First-principles data

compound & symmetry & system & experiment & theory & remark & effective mass of electrons [mₑ] \\
\hline
Al6Sb5As & Pm & -1.5% uniaxial strain along [100] & - & r2SCAN & - & 0.21 \\
tetragonal TiBaO3 & P4mm & +1% uniaxial strain along [100] & TiBaO3 (P4mm): electron mass 6.5 m_e (n-type) & GLLB-SC & - & 0.83 \\
W4S7Se & P3m1 & -3% uniaxial strain along [11-20], other dimensions held & - & r2SCAN & doubtful & 0.53 \\
Ga2AlN3 & Cm & +0.75% biaxial strain in the (001) plane & - & PBEsol & - & 0.21 \\
Ge3Si7 & Imm2 & +1.5% biaxial strain in the (001) plane & - & GFN1-xTB (tight binding) & - & 0.40 \\
rock-salt AgCl & - & +1% biaxial strain in the (001) plane & unstrained AgCl (Fm-3m): electron mass 0.431 m_e (polaron mass, low temperature, cyclotron resonance) & LDA & - & 0.25 \\
CuCaF4 & I4/mcm & on the lattice of CaFeF4 & - & PBE & - & 3.19 \\
ordered Sn0.75Si0.25O2 & Pmmm & -1% biaxial strain in the (010) plane & - & r2SCAN+rVV10 & - & 0.23 \\
SiO2 & Cc & -3.6% uniaxial strain along [010], other dimensions held & SiO2 (amorphous): electron mass 0.5 m_e (film, tunnelling effective mass, thermally grown thin oxide, Fowler-Nordheim tunnelling) & rev-vdW-DF2 & - & 0.52 \\
ordered Hf0.5Zr0.5O2 & P-4m2 & - & - & WC & - & 0.86 \\
BaCaMg4P4 & P2/m & +3% biaxial strain in the (100) plane, other dimensions held & - & PBE+D3 & doubtful & 0.34 \\
AsI3 & R-3 & +0.8% uniaxial strain along [1-100] & - & r2SCAN+D3(BJ) & - & 0.72 \\
Zn2Hg2CdS5 & Imm2 & -0.75% biaxial strain in the (010) plane & - & PBE+D3(BJ) & - & 0.09 \\
Li2NbBiO6 & R3 & +2% uniaxial strain along [0001] & - & LAK & - & 0.70 \\
ordered AlAs0.5Sb0.5 & P-4m2 & -3% uniaxial strain along [100] & - & rVV10 & - & 0.13 \\
Y3In5N8 & Cmm2 & - & - & LDA & - & 0.18 \\
ordered MoS0.5Se1.5 & P3m1 & +3.6% uniaxial strain along [0001], other dimensions held & - & PBE+D3(BJ) & - & 0.70 \\
Cs4BiTaCl12 & R-3m & +1% biaxial strain in the (0001) plane & - & PBE & doubtful: the result may have an error that comes from the set-up or the analysis & 5.29 \\
BP & P-6m2 & +2% biaxial strain in the (0001) plane & unstrained BP (zincblende, F-43m): electron mass 0.67 m_e (300 K) & rev-vdW-DF2 & - & 0.35 \\
ferroelectric TaLiO3 & - & - & - & r2SCAN & - & 1.09 \\
cubic perovskite PbCsBr3 & - & -0.75% biaxial strain in the (001) plane & - & LDA & - & 0.16 \\
Zr2SrBaO6 & P4/mmm & - & - & PBE & - & 0.51 \\
Ruddlesden-Popper Zr2Ba3S7 & I4/mmm & -2.4% biaxial strain in the (001) plane, other dimensions held & - & PBE & - & 0.22 \\
Al7P3As2Sb2 & R3m & - & - & revTPSS & - & 0.33 \\